DFT results

When Ga₆InP₆Sb (R3m, rhombohedral) is calculated with PET-OMat-S (machine-learned potential), the bulk modulus is 65 GPa.
We ran EAM (force field) on Co₃Ni₄Pt (P2/m, monoclinic) and found that its bulk modulus is 188 GPa.
When MgZn₃STe₃ (R3m, rhombohedral) is calculated with PET-OMat-S (machine-learned potential), the bulk modulus is 43 GPa.
We ran PET-OMat-S (machine-learned potential) on W₃Ag₂Ni (P4/mmm, tetragonal) (constrained to the W₃Ir₂Ni lattice) and found that its bulk modulus is 270 GPa.